La-Ru-Ir-Ga compound LaRuIrGa2 (space group I-4m2) | r2SCAN | ρph(300 K) in the ab plane 48.62 μΩ-cm | ρph(300 K) along c 56.77 μΩ-cm | λ 0.341 | electronic mean free path at room temperature 9.262 nm